r2SCAN+rVV10 predicts that lead lutetium tantalate (Pb2LuTaO6) [R3, rhombohedral] has a calculated density of 10.19 g/cm3, an energy relative to competing phases of 10 meV atom⁻¹ and a cohesive energy E_c of 6.27 eV/atom. r²SCAN gives Ta2Ir5Pd [P4/mmm] a calculated density of 19.96 g/cm3, an energy relative to competing phases of 41 meV atom⁻¹, a cohesive energy E_c of 7.62 eV/atom and an electronic density of states at the Fermi level N(E_F) of 0.35 per eV per atom. When RhAs (Pnma) is measured, the density is 9.72 g/cm³ (cherepanovite, natural mineral with minor Ru, Pt, Ni, calculated from X-ray cell). r²SCAN gives MnP-type rhodium monoarsenide a calculated density of 9.46 g/cm3, an energy relative to competing phases of 23 meV atom⁻¹, a cohesive energy E_c of 4.68 eV/atom and an electronic density of states at the Fermi level N(E_F) of 0.43 per eV per atom. r²SCAN predicts that CaSi4O9 [P-1] has a calculated density of 2.61 g/cm3, an energy relative to competing phases of 52 meV atom⁻¹ and a cohesive energy E_c of 6.37 eV/atom. r²SCAN gives BaCa2(O2)3 [C2/c] a calculated density of 4.14 g/cm3 and a cohesive energy E_c of 4.67 eV/atom. r²SCAN gives TiMoCrAl2C2 [R3m] a calculated density of 5.23 g/cm3, an energy relative to competing phases of 69 meV atom⁻¹, a cohesive energy E_c of 5.58 eV/atom and an electronic density of states at the Fermi level N(E_F) of 0.36 per eV per atom. r²SCAN predicts that B8Cd4SnZr5 [R3m, rhombohedral] has a calculated density of 7.19 g/cm3, a cohesive energy E_c of 5.49 eV/atom and an electronic density of states at the Fermi level N(E_F) of 0.186 per eV per atom. r²SCAN predicts that MoN8Zr7 [Fm-3m, cubic] has a calculated density of 7.44 g/cm3, an energy relative to competing phases of 51 meV atom⁻¹, a cohesive energy E_c of 6.97 eV/atom and an electronic density of states at the Fermi level N(E_F) of 0.31 per eV per atom. r2SCAN+U predicts that Y2HgMn4Te4O24 [P21/m] has a calculated density of 5.61 g/cm3 and an energy relative to competing phases of 4 meV atom⁻¹. r²SCAN gives Pb4PdPt3 [P-62m, hexagonal] a calculated density of 13.68 g/cm3, an energy relative to competing phases of 192 meV atom⁻¹, a cohesive energy E_c of 4.16 eV/atom and an electronic density of states at the Fermi level N(E_F) of 0.73 per eV per atom. r²SCAN predicts that KAg2SbS4 [I-42m] has a calculated density of 4.13 g/cm3 and a cohesive energy E_c of 3.10 eV/atom. r²SCAN predicts that aluminum orthoborate (AlBO3) [C2/c, monoclinic] has a calculated density of 3.81 g/cm3 and a cohesive energy E_c of 6.57 eV/atom.